Formula & Symmetry & Functional & Remark & Formation energy [eV/atom] \\
\hline
Au2 Ti1 & I4/mmm, no. 139 & TM & - & -0.42 \\
C1 Ge1 Si10 & P3m1, no. 156 & DFT (LDA) & - & 0.18 \\
Hf8Pd & I4/mmm & DFT (LDA) & doubtful: it includes the strain energy of another functional's geometry & -0.04 \\
Al2 Cu1 Li1 Se4 & I-4, no. 82 & MS0 & - & -0.95 \\